Calculated properties

| formula | space group | system | functional | remark | result |
|---|---|---|---|---|---|
| CuMg₂GaS₄ (copper magnesium gallium sulfide) | I4̄2m, tetragonal | point defect V_{S} | DD-RSH-CAM | - | transition level (0/2+) above E_v 1.62 eV; transition level (0/2+) below E_c 2.34 eV; acceptor ionization energy (1-/0) 3.80 eV; acceptor level (1-/0) below E_c 0.16 eV; double acceptor level (2-/1-) above E_v 3.95 eV; double acceptor level (2-/1-) below E_c 0.01 eV |
| Ga2 S2 Te1 | Cc, monoclinic | point defect Te_{S}, Wyckoff site 4a, x = 0.03, y = 0.41, z = 0.11 | r2SCAN+rVV10 with HSE06 band edges | - | donor level (0/1+) above E_v 0.02 eV; donor ionization energy (0/1+) 2.51 eV; transition level (2-/0) above E_v 2.49 eV; transition level (2-/0) below E_c 0.03 eV |
| CdZn₃O₄ (cadmium zinc oxide) | Pmn2₁, orthorhombic | point defect Li_{Zn}, 4b (0.25, 0.34, 0.5) | r2SCAN with HSE06 band edges | - | acceptor ionization energy (1-/0) 0.14 eV; acceptor level (1-/0) below E_c 1.85 eV |
| double perovskite Ba₂TmNbO₆ | - | point defect V_{O} | r2SCAN with HSE06 band edges | further charges may be stable; 4f levels left out | double donor level (1+/2+) above E_v 3.37 eV; double donor level (1+/2+) below E_c 1.13 eV; donor level (0/1+) above E_v 4.14 eV; donor ionization energy (0/1+) 0.36 eV |
| 21R-SiC | R3m | Ni on Si's site, site 3a at 0 0 0.24 | r2SCAN with HSE06 band edges | - | double donor level (1+/2+) above E_v 0.29 eV; double donor level (1+/2+) below E_c 2.45 eV; donor level (0/1+) above E_v 0.79 eV; donor ionization energy (0/1+) 1.95 eV; acceptor ionization energy (1-/0) 1.48 eV; acceptor level (1-/0) below E_c 1.26 eV |
| calcite-type InBO₃ | R3̄c, rhombohedral | point defect Mg_{In} | DD-RSH-CAM | further charges may be stable | acceptor ionization energy (1-/0) 2.00 eV; acceptor level (1-/0) below E_c 4.40 eV |
| MgBeSn₂P₄ (magnesium beryllium tin phosphide) | I4̄, tetragonal | point defect V_{Mg} | r2SCAN with HSE06 band edges | further charges may be stable | double donor level (1+/2+) above E_v 0.41 eV; double donor level (1+/2+) below E_c 1.46 eV; donor level (0/1+) above E_v 0.77 eV; donor ionization energy (0/1+) 1.11 eV; transition level (2-/0) above E_v 1.08 eV; transition level (2-/0) below E_c 0.80 eV |
| BiIn2GaS6 | P21/m | Ga vacancy | DD-RSH-CAM | further charges may be stable | transition level (1+/3+) above E_v 1.17 eV; transition level (1+/3+) below E_c 1.83 eV; transition level (1-/1+) above E_v 1.68 eV; transition level (1-/1+) below E_c 1.32 eV; transition level (3-/1-) above E_v 1.83 eV; transition level (3-/1-) below E_c 1.17 eV |
| Si | - | point defect Pᵢ | r2SCAN with HSE06 band edges | - | donor level (0/1+) above E_v 0.59 eV; donor ionization energy (0/1+) 0.55 eV; acceptor ionization energy (1-/0) 0.78 eV; acceptor level (1-/0) below E_c 0.37 eV |
| ZnTe | F-43m | vacancy of Zn next to interstitial H | HSE | - | acceptor ionization energy (1-/0) 0.16 eV; acceptor level (1-/0) below E_c 2.07 eV |
| K3VO3S | P21/m | V vacancy | HSE | further charges may be stable | donor level (0/1+) above E_v 3.34 eV; donor ionization energy (0/1+) 1.00 eV |
| Hg1 Mg1 P4 Si2 | I4̄, tetragonal | point defect As_{Si}, Wyckoff 2d, x = 0, y = 0.5, z = 0.75 | r2SCAN with HSE06 band edges | - | donor level (0/1+) above E_v 1.60 eV; donor ionization energy (0/1+) 0.60 eV; acceptor ionization energy (1-/0) 1.86 eV; acceptor level (1-/0) below E_c 0.34 eV |
| CaSn(BO3)2 | R-3 | O vacancy | HSE | further charges may be stable | transition level (0/2+) above E_v 3.23 eV; transition level (0/2+) below E_c 2.65 eV |
| sillimanite (Al₂SiO₅) | Pnma, orthorhombic | point defect Oᵢ | r2SCAN with HSE06 band edges | - | double donor level (1+/2+) above E_v 0.77 eV; double donor level (1+/2+) below E_c 6.31 eV; donor level (0/1+) above E_v 1.64 eV; donor ionization energy (0/1+) 5.43 eV; acceptor ionization energy (1-/0) 2.88 eV; acceptor level (1-/0) below E_c 4.19 eV |
| HfZrO4 | Pc | Sc on Hf's site next to Y on Hf's site, an ordered alloy | PBE0 | the host may rearrange around Sc_Hf–Y_Hf(+1) | donor level (0/1+) above E_v 0.98 eV |
| double perovskite La₂MgTiO₆ | - | point defect V_{Mg} | r2SCAN with HSE06 band edges | - | transition level (2-/2+) above E_v 1.05 eV; transition level (2-/2+) below E_c 3.89 eV |